According to rVV10, C10H8Br2F2N2Pd (P-1, no. 2) (remark: doubtful) has a harmonic mean of the directional hole effective masses of 3.289 m_0.